CoPt8 (I4/mmm), (110) surface, 11.7 Å film
functional: GAM
remark: doubtful
work function φ: 5.3 eV

Ni6Nb2Ta5(10-11) (R-3m, No. 166), 8.3 Å film
functional: PBEsol
work function φ: 4.4 eV

wurtzite-derived Mg2PN3, Cd_P defect, 12.5% Cd
functional: LDA
total magnetic moment per cell: 3 μB
maximum local spin moment: 0.501 μB

InZn4Ba2Ge3 (P-4m2, No. 115), neutral N_i defect, 30-atom cell, from the pure elements
functional: PBEsol
ΔE_f: 0.8 eV

TiZrSe2S2 (P2/m, No. 10)
functional: HSE06+D3(BJ)
calculated bandgap energy: 0.7 eV

Bi2Pb2RbCs(010) (Imm2, No. 44), 14.0 Å film
functional: HSE06
surface energy: 0.1 J m⁻²

Sn2Zn3SiO9 (C2, No. 5)
functional: PBEsol
electron effective mass m*: 0.31 m_0

Ag2GeTe3(010) (Cc, No. 9), 13.3 Å film
functional: mBEEF
valence band maximum below the vacuum level: 5.3 eV

CoPt2Al4 (R-3m), neutral Al-on-Pt antisite, 28-atom cell, from the pure elements
functional: r2SCAN
ΔE_f: 3.6 eV

WTiO5(010) (Cm, No. 8), 9.4 Å film
functional: MS0
valence band maximum below the vacuum level: 6.8 eV

plumboselite (Pb3SeO5) (Cmc21), sheet, 1 layer
functional: rVV10
formation energy: -1.1 eV atom⁻¹

Al7Ni5Ca (Imm2, No. 44), neutral V_Al defect (next to 8 Al, 1 Ca and 5 Ni), 26-atom cell
functional: HSE06
density of states N(E) averaged over approximately E_F ± 0.4 eV: 0.343 states/eV per atom